Computed values

1. ZnCuSe2 (R3m, #160), Se_{Cu}[0] center, 28-atom supercell: DFT-PBEsol mean outward shift of the defect site's first shell of neighbours 0.216 Å, largest shift of a host atom 0.244 Å
2. Sn3PtSe8 (R-3m): DFT-PBEsol formation energy -0.4 eV/atom